First-principles data

We ran DD-RSH-CAM on Au on Al's site in Ga3AlP4 (P-43m) (an ordered alloy) and found that its shortest Au–P bond length, q = -2 is 2.41 Å and its Au dopant offset from the lattice site at q = -2 is 0.01 Å.